Simulation summary

- cubic boron monoarsenide, (110) face, t_film = 16.9 Å: PBE+D3(BJ) E_vac − E_CBM 4.7 eV
- thortveitite-type scandium pyrosilicate, (110) face, t_film = 15.2 Å: PBE E_vac − E_CBM 3.3 eV